DFT results

Ba$_3$Hf$_2$S$_7$ (space group Cmmm) by HSE06 hybrid DFT → computed bandgap energy 1.41 eV